DFT results

| formula | case | method | remark | result |
|---|---|---|---|---|
| corundum (aluminum oxide) | Hf_Al-Mg_Al complex, charge +1, spin 1/2, about C1 symmetry, nucleus: Al with 6 O at 1.85 to 1.95 Å, 3.28 Å from the atom with the most spin | HSE | the sign means little, as η is near 1 | ²⁷Al C_Q 1.99 MHz; η_EFG 0.94 |
| aluminum nitride | Ir_Al defect, charge 0, spin 1, about C3v symmetry, nucleus: Al with 4 N at 1.89 to 1.90 Å, 5.4 Å from the atom with the most spin, mean of 3 alike | HSE | - | ²⁷Al C_Q 1.84 MHz; η_EFG 0.20; spin density integrated over the atom's Voronoi cell 0.001 electrons |